Calculated properties

At the r2SCAN level, a Zn atom (bonded to 5 O at 1.95 to 2.13 Å) in low-density amorphous InGaZnO<sub>4</sub> (4.75 g/cm³) (defect-free, melt-quenched sample 1) (remark: such values missed their lab check; a learned potential made the glass) shows a ⁶⁷Zn NQCC (C_Q) of 18.7 MHz and an EFG asymmetry parameter η of 0.70.